{"compound": "hexagonal NbB2", "method": "OFR2", "DOS within ~0.4 eV of E_F [states/eV per atom]": 0.348}
{"compound": "Na2LiInBr6", "space_group": "#146", "method": "r2SCAN meta-GGA", "remark": "doubtful", "direction-averaged hole mass m_h (harmonic mean) [m0]": 1.728}
{"compound": "Mg6Ir2Cu", "space_group": "#164", "method": "DFT (PBEsol)", "DOS within ~0.2 eV of E_F [states/eV per atom]": 0.422, "VRH shear modulus G [GPa]": 29.43, "Hill-averaged Young's modulus [GPa]": 79.36, "elastic stiffness constant C11 [GPa]": 164.1, "elastic stiffness constant C12 [GPa]": 67.45, "elastic stiffness constant C13 [GPa]": 38.98}
{"compound": "Cd4Zn2Se2TeS3", "space_group": "#1", "method": "DFT-LDA", "remark": "doubtful: it includes the strain energy of another functional's geometry", "formation energy [eV per atom]": -0.59}